{"formula": "vacant O site near the interface of SiO₂ on both polar faces of Al₀.₂₅Ga₀.₇₅N", "case": "1.0 Å into the amorphous SiO2 from interface 1, the metal face, (0001), of Al0.25Ga0.75N against SiO2", "xc": "DFT-HSE06", "remark": "one site in one model; a metastable level; includes a wider rearrangement of the stack; this method missed its lab check", "thermodynamic charge transition level ε(+2/+1) referenced to the Al₀.₂₅Ga₀.₇₅N valence band maximum [eV]": 2.64}
{"formula": "an N vacancy near the interface of Al2O3 on Al0.25Ga0.75N(0001)", "case": "1.5 Å into the Al0.25Ga0.75N from interface 1, the Ga face, (0001), of Al0.25Ga0.75N against Al2O3", "xc": "HISS", "remark": "one site in one model; the defect moves or rebonds away from this site; the same calculation in HSE06 missed its lab check", "thermodynamic charge transition level ε(+1/-1) referenced to the Al₀.₂₅Ga₀.₇₅N valence band maximum [eV]": 4.33}